crystal & system & method & remark & vertical emission energy if radiative (electron capture at charge -1) [eV] & vertical photoionization energy (electron release from charge -2) [eV] \\
\hline
monoclinic hafnium(IV) oxide & Hf vacancy, net magnetization 1 μB (q = -1), 0 μB (q = -2), metastable geometry for q = -2 & HISS & one charge is never the lowest (negative U); such values missed their lab check & 1.49 & 5.49 \\